Relaxed structures from a DFT study of WF6 adsorbed on β-Si3N4(0001) with 6.0 Si-H and 6.0 NH per nm²

They can include metastable forms and reference structures, such as a clean host or a free molecule. Learned potentials proposed many of the starting structures, and made any amorphous part.

A slab (F6H36N60Si45W), relaxed in r2SCAN+rVV10 with the first 60 atoms held:
148
Lattice="13.1581 0 0 -6.5791 11.3953 0 0 0 29" pbc="T T F"
H 10.907 0.976 5
H 6.859 1.361 5
H 1.971 1.461 5
H 4.328 4.775 5
H 0.28 5.159 5
H 8.55 5.26 5
H -2.251 8.573 5
H 6.859 8.957 5
H 1.971 9.058 5
H 4.546 1.866 5.36
H -0.657 2.727 5.36
H 9.268 3.005 5.359
H -2.033 5.664 5.36
H 5.922 6.525 5.36
H 2.689 6.803 5.359
H 4.546 9.463 5.36
H -0.657 10.323 5.36
H -3.89 10.602 5.359
N 8.772 0 6.197
Si 10.487 0.212 6.197
Si 7.731 1.379 6.197
Si 1.52 2.207 6.197
N -0.203 2.392 6.197
N 4.609 2.426 6.197
N 8.752 2.779 6.197
N 2.193 3.798 6.197
Si 3.908 4.011 6.197
Si 1.152 5.177 6.197
Si 8.099 6.006 6.197
N -1.97 6.225 6.197
N 6.376 6.191 6.197
N 2.173 6.577 6.197
N -4.386 7.597 6.197
Si -2.672 7.809 6.197
Si 7.731 8.975 6.197
Si 1.52 9.804 6.197
N -0.203 9.989 6.197
N 4.609 10.023 6.197
N -4.406 10.375 6.197
N 4.386 0 7.649
N 10.985 1.02 7.649
N 1.97 1.372 7.649
N 6.782 1.406 7.649
Si 5.059 1.591 7.649
Si -1.152 2.42 7.649
Si 9.251 3.586 7.649
N -2.193 3.799 7.649
N 4.406 4.818 7.649
N 0.203 5.205 7.649
N 8.549 5.171 7.649
Si -1.52 5.389 7.649
Si 5.427 6.218 7.649
Si 2.672 7.384 7.649
N 4.386 7.597 7.649
N -2.173 8.617 7.649
N 1.97 8.969 7.649
N 6.782 9.003 7.649
Si 5.059 9.188 7.649
Si -1.152 10.017 7.649
Si -3.908 11.183 7.649
N 8.772 0 9.111
Si 10.488 0.202 9.095
Si 7.739 1.386 9.094
Si 1.509 2.212 9.093
N -0.219 2.393 9.104
N 4.616 2.413 9.104
N 8.76 2.791 9.104
N 2.193 3.799 9.112
Si 3.909 3.999 9.094
Si 1.16 5.184 9.094
Si 8.088 6.01 9.094
N -1.963 6.211 9.104
N 6.361 6.191 9.104
N 2.181 6.59 9.104
N -4.386 7.597 9.111
Si -2.67 7.798 9.094
Si 7.739 8.982 9.094
Si 1.509 9.808 9.094
N -0.218 9.99 9.104
N 4.616 10.01 9.104
N -4.398 10.388 9.104
N 10.963 1.022 10.534
N 1.983 1.391 10.531
N 6.792 1.387 10.534
N 4.383 4.82 10.532
N 0.213 5.184 10.532
N 8.561 5.189 10.533
N -2.195 8.618 10.533
N 1.982 8.987 10.534
N 6.792 8.984 10.533
Si 5.076 1.59 10.569
Si -1.161 2.405 10.569
Si 9.242 3.601 10.569
Si -1.502 5.388 10.568
Si 5.418 6.204 10.568
Si 2.663 7.399 10.569
Si 5.076 9.188 10.569
Si -1.161 10.002 10.569
Si -3.915 11.198 10.568
N 4.386 0 10.683
N -2.193 3.799 10.683
N 4.386 7.597 10.683
Si 10.475 0.254 12.008
Si 7.7 1.348 12.008
Si 1.561 2.195 12.005
N -0.144 2.363 11.952
N 4.604 2.492 11.952
N 8.698 2.742 11.953
Si 3.897 4.053 12.006
Si 1.121 5.147 12.006
Si 8.14 5.995 12.007
N 6.434 6.162 11.952
N -1.974 6.29 11.952
N 2.12 6.539 11.952
Si -2.683 7.851 12.007
Si 7.701 8.945 12.007
Si 1.561 9.794 12.008
N -0.145 9.96 11.953
N 4.604 10.089 11.952
N -4.46 10.339 11.952
N 8.772 0 12.158
N 2.193 3.798 12.165
N -4.386 7.597 12.158
H 4.557 1.944 12.802
H -0.595 2.677 12.802
H 9.203 2.977 12.797
H -2.026 5.734 12.796
H 5.979 6.486 12.795
H 2.619 6.771 12.801
H 4.555 9.534 12.797
H -0.601 10.28 12.797
H -3.953 10.573 12.796
H 10.946 1.04 13.17
H 2.009 1.387 13.16
H 6.784 1.363 13.17
H 4.373 4.846 13.161
H 0.196 5.164 13.161
H 8.586 5.195 13.17
H -2.213 8.637 13.17
H 2.007 8.993 13.17
H 6.785 8.959 13.17
F 3.422 2.903 15.001
F 0.813 3.177 15.008
F 2.355 5.296 15.014
W 2.199 3.787 16.056
F 2.047 2.289 17.113
F 3.568 4.393 17.123
F 0.987 4.66 17.129

A slab (F6H36N60Si45W), relaxed in r2SCAN+rVV10 with the first 60 atoms held:
148
Lattice="13.1581 0 0 -6.5791 11.3953 0 0 0 29" pbc="T T F"
H 10.907 0.976 5
H 6.859 1.361 5
H 1.971 1.461 5
H 4.328 4.775 5
H 0.28 5.159 5
H 8.55 5.26 5
H -2.251 8.573 5
H 6.859 8.957 5
H 1.971 9.058 5
H 4.546 1.866 5.36
H -0.657 2.727 5.36
H 9.268 3.005 5.359
H -2.033 5.664 5.36
H 5.922 6.525 5.36
H 2.689 6.803 5.359
H 4.546 9.463 5.36
H -0.657 10.323 5.36
H -3.89 10.602 5.359
N 8.772 0 6.197
Si 10.487 0.212 6.197
Si 7.731 1.379 6.197
Si 1.52 2.207 6.197
N -0.203 2.392 6.197
N 4.609 2.426 6.197
N 8.752 2.779 6.197
N 2.193 3.798 6.197
Si 3.908 4.011 6.197
Si 1.152 5.177 6.197
Si 8.099 6.006 6.197
N -1.97 6.225 6.197
N 6.376 6.191 6.197
N 2.173 6.577 6.197
N -4.386 7.597 6.197
Si -2.672 7.809 6.197
Si 7.731 8.975 6.197
Si 1.52 9.804 6.197
N -0.203 9.989 6.197
N 4.609 10.023 6.197
N -4.406 10.375 6.197
N 4.386 0 7.649
N 10.985 1.02 7.649
N 1.97 1.372 7.649
N 6.782 1.406 7.649
Si 5.059 1.591 7.649
Si -1.152 2.42 7.649
Si 9.251 3.586 7.649
N -2.193 3.799 7.649
N 4.406 4.818 7.649
N 0.203 5.205 7.649
N 8.549 5.171 7.649
Si -1.52 5.389 7.649
Si 5.427 6.218 7.649
Si 2.672 7.384 7.649
N 4.386 7.597 7.649
N -2.173 8.617 7.649
N 1.97 8.969 7.649
N 6.782 9.003 7.649
Si 5.059 9.188 7.649
Si -1.152 10.017 7.649
Si -3.908 11.183 7.649
N 8.772 0 9.111
Si 10.488 0.202 9.095
Si 7.739 1.385 9.095
Si 1.509 2.212 9.095
N -0.219 2.393 9.104
N 4.616 2.413 9.103
N 8.76 2.791 9.104
N 2.193 3.799 9.111
Si 3.91 4 9.095
Si 1.16 5.184 9.095
Si 8.088 6.01 9.095
N -1.963 6.211 9.104
N 6.36 6.191 9.104
N 2.182 6.589 9.104
N -4.386 7.597 9.111
Si -2.67 7.799 9.094
Si 7.739 8.982 9.095
Si 1.509 9.808 9.095
N -0.218 9.989 9.103
N 4.616 10.01 9.104
N -4.399 10.388 9.102
N 10.962 1.022 10.533
N 1.981 1.39 10.533
N 6.792 1.388 10.534
N 4.385 4.818 10.535
N 0.213 5.184 10.533
N 8.562 5.189 10.534
N -2.194 8.618 10.533
N 1.979 8.986 10.535
N 6.792 8.984 10.535
Si 5.076 1.59 10.569
Si -1.161 2.405 10.569
Si 9.243 3.602 10.569
Si -1.502 5.389 10.569
Si 5.418 6.203 10.57
Si 2.663 7.4 10.57
Si 5.077 9.187 10.569
Si -1.161 10.003 10.568
Si -3.915 11.198 10.566
N 4.386 0 10.675
N -2.193 3.799 10.681
N 4.386 7.597 10.682
N -4.458 10.339 11.949
Si 10.474 0.254 12.008
Si 7.7 1.35 12.009
Si 1.561 2.195 12.008
N -0.145 2.363 11.952
N 4.602 2.487 11.953
N 8.699 2.743 11.952
Si 3.897 4.048 12.009
Si 1.122 5.145 12.008
Si 8.141 5.996 12.008
N 6.435 6.162 11.953
N -1.974 6.29 11.952
N 2.119 6.539 11.953
Si -2.682 7.851 12.007
Si 7.702 8.947 12.01
Si 1.558 9.795 12.009
N -0.147 9.966 11.953
N 4.604 10.089 11.952
N 8.771 0.001 12.158
N 2.193 3.796 12.158
N -4.385 7.598 12.158
H 4.537 1.92 12.789
H -0.602 2.674 12.799
H 9.197 2.984 12.799
H -2.016 5.738 12.799
H 5.979 6.479 12.798
H 2.619 6.778 12.799
H 4.561 9.537 12.799
H -0.6 10.327 12.783
H -3.934 10.561 12.784
H 10.945 1.04 13.17
H 2.003 1.392 13.17
H 6.787 1.368 13.173
H 4.367 4.836 13.171
H 0.205 5.16 13.17
H 8.586 5.195 13.17
H -2.207 8.636 13.166
H 2.005 8.994 13.17
H 6.783 8.96 13.17
F 4.412 0.065 14.129
F -3.952 9.889 15.142
F -1.423 9.536 15.706
W -2.609 10.931 15.857
F 2.805 0.951 15.979
F 5.316 0.601 16.518
F -3.059 10.385 17.551

A slab (F6H36N60Si45W), relaxed in r2SCAN+rVV10 with the first 60 atoms held:
148
Lattice="13.1581 0 0 -6.5791 11.3953 0 0 0 29" pbc="T T F"
H 10.907 0.976 5
H 6.859 1.361 5
H 1.971 1.461 5
H 4.328 4.775 5
H 0.28 5.159 5
H 8.55 5.26 5
H -2.251 8.573 5
H 6.859 8.957 5
H 1.971 9.058 5
H 4.546 1.866 5.36
H -0.657 2.727 5.36
H 9.268 3.005 5.359
H -2.033 5.664 5.36
H 5.922 6.525 5.36
H 2.689 6.803 5.359
H 4.546 9.463 5.36
H -0.657 10.323 5.36
H -3.89 10.602 5.359
N 8.772 0 6.197
Si 10.487 0.212 6.197
Si 7.731 1.379 6.197
Si 1.52 2.207 6.197
N -0.203 2.392 6.197
N 4.609 2.426 6.197
N 8.752 2.779 6.197
N 2.193 3.798 6.197
Si 3.908 4.011 6.197
Si 1.152 5.177 6.197
Si 8.099 6.006 6.197
N -1.97 6.225 6.197
N 6.376 6.191 6.197
N 2.173 6.577 6.197
N -4.386 7.597 6.197
Si -2.672 7.809 6.197
Si 7.731 8.975 6.197
Si 1.52 9.804 6.197
N -0.203 9.989 6.197
N 4.609 10.023 6.197
N -4.406 10.375 6.197
N 4.386 0 7.649
N 10.985 1.02 7.649
N 1.97 1.372 7.649
N 6.782 1.406 7.649
Si 5.059 1.591 7.649
Si -1.152 2.42 7.649
Si 9.251 3.586 7.649
N -2.193 3.799 7.649
N 4.406 4.818 7.649
N 0.203 5.205 7.649
N 8.549 5.171 7.649
Si -1.52 5.389 7.649
Si 5.427 6.218 7.649
Si 2.672 7.384 7.649
N 4.386 7.597 7.649
N -2.173 8.617 7.649
N 1.97 8.969 7.649
N 6.782 9.003 7.649
Si 5.059 9.188 7.649
Si -1.152 10.017 7.649
Si -3.908 11.183 7.649
N 8.772 0 9.111
Si 10.488 0.202 9.095
Si 7.739 1.385 9.094
Si 1.51 2.211 9.095
N -0.219 2.393 9.104
N 4.616 2.413 9.102
N 8.761 2.791 9.103
N 2.193 3.798 9.111
Si 3.91 3.999 9.095
Si 1.16 5.184 9.095
Si 8.088 6.01 9.095
N -1.963 6.212 9.104
N 6.36 6.191 9.104
N 2.182 6.59 9.104
N -4.386 7.597 9.11
Si -2.67 7.799 9.095
Si 7.739 8.983 9.095
Si 1.509 9.808 9.095
N -0.218 9.989 9.102
N 4.616 10.01 9.104
N -4.399 10.388 9.103
N 10.962 1.022 10.534
N 1.981 1.39 10.534
N 6.791 1.388 10.532
N 4.386 4.818 10.535
N 0.213 5.184 10.533
N 8.562 5.19 10.533
N -2.194 8.618 10.533
N 1.981 8.987 10.535
N 6.792 8.985 10.534
Si 5.075 1.589 10.568
Si -1.162 2.405 10.569
Si 9.243 3.602 10.568
Si -1.502 5.389 10.569
Si 5.418 6.203 10.57
Si 2.663 7.4 10.569
Si 5.077 9.187 10.569
Si -1.162 10.003 10.567
Si -3.916 11.198 10.568
N 4.386 0 10.675
N -2.193 3.799 10.681
N 4.386 7.597 10.682
Si 10.473 0.254 12.008
Si 7.7 1.349 12.006
Si 1.56 2.195 12.009
N -0.146 2.364 11.952
N 4.601 2.486 11.953
N 8.698 2.743 11.951
Si 3.897 4.048 12.009
Si 1.123 5.145 12.008
Si 8.141 5.996 12.008
N 6.435 6.162 11.952
N -1.974 6.29 11.952
N 2.119 6.54 11.952
Si -2.681 7.851 12.009
Si 7.703 8.947 12.008
Si 1.558 9.794 12.011
N -0.146 9.963 11.951
N 4.604 10.089 11.952
N -4.456 10.338 11.952
N 8.77 0.001 12.158
N 2.193 3.797 12.158
N -4.385 7.598 12.158
H 4.514 1.913 12.782
H -0.604 2.676 12.799
H 9.196 2.983 12.798
H -2.014 5.738 12.799
H 5.978 6.474 12.799
H 2.62 6.778 12.798
H 4.558 9.536 12.798
H -0.603 10.302 12.787
H -3.933 10.565 12.788
H 10.945 1.04 13.17
H 2.002 1.396 13.173
H 6.782 1.37 13.164
H 4.367 4.836 13.171
H 0.206 5.16 13.17
H 8.587 5.195 13.17
H -2.209 8.634 13.172
H 2.005 8.993 13.171
H 6.786 8.96 13.17
F -2.273 11.371 14.087
F -0.012 10.814 15.212
F 5.46 1.772 15.555
W 4.943 0.03 15.834
F -2.188 9.689 16.078
F 3.295 0.618 16.405
F 5.6 0.094 17.548
